Computed values

W(110) (clean) vs. a-TiO2 (4.1 OH nm⁻²), initial uptake of tetrakis(dimethylamido)hafnium after the inhibitor acetic acid (100 Pa; a full layer wherever it stays), 10 Pa precursor partial pressure; transition-state theory on optB88-vdW//r2SCAN+rVV10 (no better than guessing on published processes) (remark: r2SCAN+rVV10 missed its lab check on sticking probabilities; first steps on ideal surfaces, not a film's selectivity; one patch of a glass that a learned potential made; the limits are for a further step that takes 1 s or no time; this approach missed its lab check on selectivity; uptake on TiO2 is rough; uptake on W(110) is rough); lower limit of the common logarithm of the W(110)-to-TiO2 uptake-rate ratio at 150 °C: -30.1; lower limit of the common logarithm of the W(110)-to-TiO2 uptake-rate ratio at 250 °C: -24.7; lower limit of the common logarithm of the W(110)-to-TiO2 uptake-rate ratio at 350 °C: -21.0; log10(uptake rate on W(110) / uptake rate on TiO2) at 150 °C, upper limit: -21.9; log10(uptake rate on W(110) / uptake rate on TiO2) at 250 °C, upper limit: -15.5; log10(uptake rate on W(110) / uptake rate on TiO2) at 350 °C, upper limit: -11.2